| crystal | symmetry | case | method | remark | result |
|---|---|---|---|---|---|
| aqueous species Au(C2O4)2⁻ | - | square planar, singlet, ligand bound by 4 carboxyl O; ligand, in any protonation state: oxalate | ωB97M-V/SMD//B3LYP-D4 with no outer waters | - | Wiberg bond order between gold and the coordinated carboxyl oxygen 0.40 |
| 4H-SiC | - | C-F pair (C_Si–F_i), at the h site of Si, total magnetic moment 1 μ_B for q = 0 and 0 μ_B for q = -1, metastable configuration for q = -1 | HISS + one-dimensional multiphonon theory with HSE06 coupling | one charge is never the lowest (negative U); the pair isn't bound at some charges; such values missed their lab check badly, and real capture can be far faster | electron trapping cross-section at 300 K, direct multiphonon mechanism, trap charge 0 before capture 1.2e-15 cm² |
| Ir | Fm-3m | W solute atom at the (111) surface, unreconstructed stepped (332) surface, 12.5 Å wide terraces, close-packed B steps with triangular microfacets, one first-layer Ir at the step bottom replaced by W every 8.1 Å along the step | DFT (PBEsol) | converged only to about 0.04 eV | work function change relative to the clean surface -0.03 eV |
| cubic GaSb | - | Y atom occupying a Ga lattice site, zero net charge, vacancy-interstitial-type complex with yttrium off-center, concentration 1x10^20 cm^-3 | r²SCAN + T-matrix and Boltzmann transport | this method missed its lab check | mode-averaged phonon scattering rate at 0.5 THz due solely to defect-induced mass disorder 0.0015 ns⁻¹; mode-averaged phonon scattering rate at 1 THz due solely to defect-induced mass disorder 0.038 ns⁻¹; mode-averaged phonon scattering rate at 1.5 THz due solely to defect-induced mass disorder 0.75 ns⁻¹; mode-averaged phonon scattering rate at 2 THz due solely to defect-induced mass disorder 1.5 ns⁻¹; mode-averaged phonon scattering rate at 3 THz due solely to defect-induced mass disorder 0.17 ns⁻¹ |